First-principles data

WC gives Ni2AgCu intermetallic (No. 225) (remark: doubtful) a density of states within about 0.2 eV of the Fermi level of 1.236 states/eV per atom and a spin polarisation near the Fermi level of -39.60 %.

PW91 gives the manganese iron germanide MnFeGe4 (No. 97) (-2% biaxial strain in the (100) plane) a density of states within about 0.2 eV of the Fermi level of 0.507 states/eV per atom.

Experiment gives Rh (Fm-3m) a shear modulus of 147 GPa (fcc, 298 K, annealed), a Young's modulus of 378 GPa (fcc, 293 K, dynamic), a C11 of 413 GPa (fcc, 300 K) and a C12 of 194 GPa (single crystal). PBE gives Rh (Fm-3m) a density of states within about 0.2 eV of the Fermi level of 1.363 states/eV per atom, a mean Fermi velocity of 5.887 10⁵ m/s, a shear modulus (Hill average) of 153.9 GPa, a Young's modulus (Hill average) of 385.3 GPa, an elastic constant C11 of 412.9 GPa and an elastic constant C12 of 181.1 GPa.

PBE+D3(BJ) predicts that CdSiN2 (No. 187) has a density of states within about 0.2 eV of the Fermi level of 0.481 states/eV per atom and a mean Fermi velocity of 3.938 10⁵ m/s.